Calculated properties

Formula	Symmetry	Method	Volume [Å³/atom]
CsHSe	P21/m	SG4	33.3